First-principles data

- (001)-oriented La2NiAgZn surface (#11), thickness t = 6.9 Å: WC mean density of states in a window of roughly ±0.2 eV centred on E_F 0.870 states/eV per atom
- ScTa4Fe5 (P4/mmm), (110) surface, 6.4 Å film: HSE mean density of states in a window of roughly ±0.2 eV centred on E_F 0.469 states/eV per atom, spin polarization P close to the Fermi level 13.31 %, largest atomic spin magnetic moment 2.565 μ_B
- TaV2N (C2/m), (001) surface, 11.2 Å film: GGA-PBEsol mean density of states in a window of roughly ±0.2 eV centred on E_F 0.791 states/eV per atom, spin polarization P close to the Fermi level -13.46 %, largest atomic spin magnetic moment 0.879 μ_B
- (001)-oriented TiTaSb surface (#139), thickness t = 21.4 Å: BEEF-vdW mean density of states in a window of roughly ±0.2 eV centred on E_F 0.781 states/eV per atom
- Pt5Pd3 (P4/mmm), (110) surface, 5.9 Å film: HSE (remark: doubtful) mean density of states in a window of roughly ±0.2 eV centred on E_F 1.030 states/eV per atom
- (110)-oriented Hf3Si surface (#82), thickness t = 7.6 Å: rVV10 mean density of states in a window of roughly ±0.2 eV centred on E_F 1.061 states/eV per atom
- La3Bi2Te (P-3m1), (11-20) surface, 9.2 Å film: HSE mean density of states in a window of roughly ±0.2 eV centred on E_F 0.386 states/eV per atom
- (110)-oriented ZrWO4 surface (#141), thickness t = 7.0 Å: GGA-PBEsol mean density of states in a window of roughly ±0.2 eV centred on E_F 0.396 states/eV per atom
- hexagonal Ti3Sn: rev-vdW-DF2 mean density of states in a window of roughly ±0.2 eV centred on E_F 1.128 states/eV per atom
- LaRhGa, (10-10) slab, thickness ≈ 12 Å, indices referred to the ordered cell, Y substituted for the outermost La: HSE12s mean density of states in a window of roughly ±0.2 eV centred on E_F 0.599 states/eV per atom
- NiBi4 (#125): LDA mean density of states in a window of roughly ±0.2 eV centred on E_F 0.492 states/eV per atom
- (101)-oriented Ga2Sn2Bi surface (#139), thickness t = 3.8 Å: TASK mean density of states in a window of roughly ±0.2 eV centred on E_F 0.482 states/eV per atom
- Ta3Al, (010) slab, thickness ≈ 10 Å, indices referred to the ordered cell, Si substituted for the outermost Al: HSE12 mean density of states in a window of roughly ±0.2 eV centred on E_F 0.426 states/eV per atom
- (100)-oriented Ni2AuCu surface (#119), thickness t = 3.7 Å: LDA mean density of states in a window of roughly ±0.2 eV centred on E_F 1.400 states/eV per atom, spin polarization P close to the Fermi level -61.52 %, largest atomic spin magnetic moment 0.450 μ_B
- (110)-oriented Ir7Rh3 surface (#12), thickness t = 11.0 Å: GGA-PBEsol mean density of states in a window of roughly ±0.2 eV centred on E_F 1.200 states/eV per atom
- (001)-oriented CoGa2 surface (#63), thickness t = 6.9 Å: GGA-PBEsol mean density of states in a window of roughly ±0.2 eV centred on E_F 0.690 states/eV per atom